Computed values

At the phonons alone in r²SCAN, at 300 K level, trigonal intermetallic CoCuAl3 (P3m1, trigonal) (spin-orbit: if heavy) shows an intrinsic (phonon-limited) resistivity ρ at room temperature of 12.32 μΩ-cm and a r2SCAN electron mean free path at room temperature, including any spin-orbit correction of 20.9 nm.

At the phonons alone in PBEsol, with the spins held in order, at 300 K level, cubic intermetallic MnAg3 (Pm-3m, cubic) shows an intrinsic (phonon-limited) resistivity ρ at room temperature of 10.27 μΩ-cm and an electron mean free path due to electron-phonon scattering at room temperature of 11.8 nm.

At the the Boltzmann equation for a metal (on r²SCAN's electron-phonon coupling, with PBEsol's spin-orbit correction) level, rhombohedral Th3PaC4 (thorium protactinium carbide) (R-3m, rhombohedral) (spin-orbit: if heavy) shows an intrinsic (phonon-limited) resistivity ρ at room temperature of 67.97 μΩ-cm, a ρ_ph(300 K) along the best-conducting direction (r2SCAN, SOC-corrected where applicable) of 51.90 μΩ-cm, a r2SCAN electrical resistivity anisotropy ratio (max/min, including any SOC correction) of 3.44, an electron λ_mfp(300 K) of 4.1 nm, a τ_Drude (300 K, r2SCAN, SOC-corrected where applicable) of 8.9 fs and a ρ(300 K) for 8 nm × 8 nm wire (r2SCAN, SOC-corrected where applicable) of 74.4 μΩ-cm.

According to phonons alone in r²SCAN, at 300 K, rhombohedral intermetallic CoBe8Ga (R-3m, rhombohedral) (spin-orbit: if heavy) has an intrinsic (phonon-limited) resistivity ρ at room temperature of 27.28 μΩ-cm and a r2SCAN electron mean free path at room temperature, including any spin-orbit correction of 6.0 nm.

At the phonons alone in PBEsol, with the spins held in order, at 300 K level, Mn3CoB4 (Cmc21) shows an intrinsic (phonon-limited) resistivity ρ at room temperature of 134.44 μΩ-cm and an electron mean free path due to electron-phonon scattering at room temperature of 1.8 nm.

According to phonons alone in r²SCAN, at 300 K, Sc2MgZrB4N2 (R-3m) (spin-orbit: if heavy) has an intrinsic (phonon-limited) resistivity ρ at room temperature of 12.34 μΩ-cm and a r2SCAN electron mean free path at room temperature, including any spin-orbit correction of 31.2 nm.

At the phonons alone in r²SCAN, at 300 K level, cubic Fe4Co4Al5Si3 (iron cobalt aluminum silicide) (P-43m, cubic) (spin-orbit: if heavy) shows an intrinsic (phonon-limited) resistivity ρ at room temperature of 2.58 μΩ-cm and a r2SCAN electron mean free path at room temperature, including any spin-orbit correction of 98.8 nm.

At the phonons alone in r²SCAN, at 300 K level, tetragonal intermetallic Co3Be13Al2 (I-4m2, tetragonal) (spin-orbit: if heavy) shows an intrinsic (phonon-limited) resistivity ρ at room temperature of 19.80 μΩ-cm and a r2SCAN electron mean free path at room temperature, including any spin-orbit correction of 11.9 nm.

At the phonons alone in r²SCAN, at 300 K level, hexagonal Ti2AlO (titanium aluminum oxide) (P63/mmc, hexagonal) (spin-orbit: if heavy) shows an intrinsic (phonon-limited) resistivity ρ at room temperature of 54.86 μΩ-cm and a r2SCAN electron mean free path at room temperature, including any spin-orbit correction of 3.6 nm.

At the phonons alone in PBEsol, with the spins held in order, at 300 K level, L12 Ni3Pd shows an intrinsic (phonon-limited) resistivity ρ at room temperature of 2.13 μΩ-cm and an electron mean free path due to electron-phonon scattering at room temperature of 61.7 nm.